An N atom (bonded to 2 C and Si, and to Ga of the surface) of intact adsorbed SiMe2(NMe2)2 on bare GaAs(110) (coverage 0.74 per nm²) was studied in r2SCAN+rVV10, where its shortest bond length N-C equals 1.48 Å, its longest bond length N-C equals 1.49 Å, its bond length N-Si equals 1.85 Å, its bond length N-Ga (to the surface) equals 2.16 Å and its height above the adsorbate-free surface's top heavy atom equals 1.7 Å.
An N atom (in C7H11HfN; bonded to 2 C and Hf; accepting 2 H bonds from O) of the adsorbed product of the step O-H* + O-Hf(C5H5)(NMe2)2* → (O)2Hf(C5H5)(NMe2)* + HNMe2 (earlier: HfCp(NMe2)3 binds at O-H and loses NMe2 as HNMe2) on hydroxylated hexagonal La2O3(0001) surface at a coverage of 10.0 OH nm⁻² (at a coverage of 0.83/nm²) was studied in r2SCAN+rVV10 (remark: one of several forms of this termination; the surface is metastable, as it has a lower form; the product may have lower forms), where its shortest bond length N-C equals 1.45 Å, its longest bond length N-C equals 1.46 Å, its bond length N-Hf equals 2.12 Å, its shortest hydrogen-bond length from H to its acceptor (accepted from O) equals 2.05 Å and its height above the adsorbate-free surface's top heavy atom equals 1.8 Å.
Within r2SCAN+rVV10, an N atom (in C8H24N4Ta; bonded to 2 C and Ta, and to Hf of the surface) of the adsorbed product of the step O-H* + Ta(NMe2)5 → O-Ta(NMe2)4* + HNMe2 on monoclinic HfO2(-111) hydroxylated to 2.3 bridged and 2.3 terminal OH groups/nm² (at a coverage of 0.76/nm²) (remark: the product may have lower forms) is found to have a shortest bond length N-C of 1.46 Å, a longest bond length N-C of 1.47 Å, a bond length N-Ta of 2.29 Å, a bond length N-Hf (to the surface) of 2.36 Å and a height above the adsorbate-free surface's top heavy atom of 0.8 Å.